{"compound": "Ga2CuPd4Mn", "space_group": "No. 123", "method": "DFT-LDA", "net spin moment [μ_B/atom]": 0.0}
{"compound": "MoCrN2", "space_group": "No. 123", "system": "under 9 GPa pressure", "method": "r²SCAN", "remark": "doubtful", "net spin moment [μ_B/atom]": 0.3}
{"compound": "ZnMnBaF6", "space_group": "No. 149", "method": "LDA+U", "net spin moment [μ_B/atom]": 0.6}
{"compound": "FeSe", "space_group": "P63/mmc", "method": "DFT-LDA", "remark": "doubtful: it relaxed to a cell whose proportions differ from the given one's by over 8%", "net spin moment [μ_B/atom]": 0.0}
{"compound": "NbMn2MgO6", "space_group": "No. 1", "method": "r²SCAN+rVV10", "net spin moment [μ_B/atom]": 0.1}
{"compound": "Ru3Ge", "space_group": "No. 221", "method": "MS-B86bl", "net spin moment [μ_B/atom]": 0.5}
{"compound": "Cu4Ni3Ir", "space_group": "No. 139", "system": "under 15 GPa pressure", "method": "GAM", "net spin moment [μ_B/atom]": 0.2}
{"compound": "AuHgNi10", "space_group": "No. 12", "method": "HSE", "remark": "doubtful: the cells may be in different spin or electronic states, so their differences needn't come from the stated change", "net spin moment [μ_B/atom]": 0.7}
{"compound": "MnIn12", "space_group": "Im-3", "system": "at 3 GPa", "method": "DFT-LDA", "net spin moment [μ_B/atom]": 0.2}
{"compound": "CrFe5Al2", "space_group": "I4/mmm", "system": "-1.2% uniaxial strain along [001]", "method": "GGA-PBEsol", "net spin moment [μ_B/atom]": 0.5}
{"compound": "MnO2", "space_group": "Pnnm", "system": "+1.5% biaxial strain in the (001) plane, other dimensions held", "method": "DFT-LDA", "net spin moment [μ_B/atom]": 0.0}
{"compound": "MnNiSb2O8", "space_group": "No. 65", "method": "DFT-LDA", "net spin moment [μ_B/atom]": 0.4}